Simulation summary

r2SCAN gives luzonite-type Ga3AlAs4 a bandgap at 300 K computed with the r²SCAN functional of 1.14 eV. When Ga0.75Al0.25As (alloy, F-43m) is measured, the band gap is 1.81 eV (film, 300 K, direct, reflectivity).
r2SCAN predicts that orthorhombic Zn3BeO4 (Pmn21, No. 31) has a bandgap at 300 K computed with the r²SCAN functional of 1.81 eV.